Simulation summary

Formula; Symmetry; Case; Theory; Remark; Result
Sb7Te; No. 166; -; r²SCAN+rVV10; -; magnetic moment per atom 0.00 Bohr magnetons per atom
Cu7HfTa7TcN16; C2/m; (20-1) surface; DFT (r2SCAN); -; E_surf 1.11 J/m2
Sc2GeSe; No. 166; (10-17) surface plane; DFT (r2SCAN); -; work function φ 4.30 eV
Sc31As10S30; No. 2; -; r²SCAN+rVV10; -; atomic volume 20.8 Å³/atom
Hf3GeO8; No. 121; -; hybrid DFT (HSE06); -; calculated band gap E_g 6.38 eV
NiSnO3 (nickel stannate); No. 73; -; hybrid DFT (HSE06); -; "max. atomic moment 1.72 Bohr magnetons; net magnetization 0.00 T; energy of the lowest non-ferromagnetic order relative to the ferromagnetic state -8 meV per magnetic atom"
HfZn16 intermetallic; No. 63; -; DFT (r2SCAN); -; bulk modulus K 95 GPa
MgAl2SnP4 (magnesium aluminum tin phosphide); No. 82; -; DFT (r2SCAN); -; calculated band gap E_g 1.71 eV
Ag5In5Sn2(SO4)12; No. 10; (110) surface plane; DFT (r2SCAN); perhaps lowered by a distortion; E_surf 1.09 J/m2
MgZnHfO4 (magnesium zinc hafnium oxide); No. 91; -; r²SCAN+U, scaled to measurement; -; Mn²⁺ luminescence energy from r2SCAN+U 2.56 eV
Er3Zn4Si4 (erbium zinc silicide); No. 12; -; DFT (PBEsol); -; "D_calc 7.34 g/cm^3; N(E_F) 0.35 per eV per atom"
ScAl3C3 (scandium aluminum carbide); No. 194; -; DFT (r2SCAN); -; bulk modulus K 177 GPa